Computed values

* ordered Au2Sn0.5Si0.5Bi2 (space group #6), biaxial ε∥ = +0.75%, (001) plane: r2SCAN (remark: without LO-TO splitting) maximum zone-center phonon frequency (no LO-TO splitting) 307 1/cm
* PdSrF6 (space group #225): PBEsol (remark: without LO-TO splitting) maximum zone-center phonon frequency (no LO-TO splitting) 610 1/cm
* MgTaZn2 (space group Fm-3m): HSE12 (remark: without LO-TO splitting) maximum zone-center phonon frequency (no LO-TO splitting) 266 1/cm
* BiCdCs (space group #129), strained +1.8% in shear between [100] and [001]: SevenNet-0 (machine-learned potential) (remark: doubtful: it relaxed to a cell whose proportions differ from the given one's by over 8%; without LO-TO splitting) maximum zone-center phonon frequency (no LO-TO splitting) 100 1/cm
* CdAuNiSr (space group #160), biaxial ε∥ = +3%, (11-20) plane: SevenNet-l3i5 (machine-learned potential) (remark: without LO-TO splitting) maximum zone-center phonon frequency (no LO-TO splitting) 176 1/cm
* Cd7Sn (space group Fm-3m), on the lattice of Ag7Sn: PBEsol (remark: without LO-TO splitting) maximum zone-center phonon frequency (no LO-TO splitting) 212 1/cm
* Ga2Al2PBi3 (space group #38): r2SCAN (remark: without LO-TO splitting) maximum zone-center phonon frequency (no LO-TO splitting) 366 1/cm
* NaICl2 (space group #15), biaxial ε∥ = +2%, (001) plane: PBEsol (remark: without LO-TO splitting) maximum zone-center phonon frequency (no LO-TO splitting) 262 1/cm